compound, case, functional, remark, transition level above valence band of monolayer WS2 (0/-1) [eV]
H at an interstitial site near the interface between the WS2 monolayer and its amorphous HfO2 overlayer, "4.3 Å into the amorphous HfO2 from interface 1, bonded to 1 Hf + 1 O at charge +1, bonded to 2 Hf at charge -1", HISS, one site in one model; a metastable level in HSE06; its depth differs with its charge; the same calculation in HSE06 missed its lab check, 0.38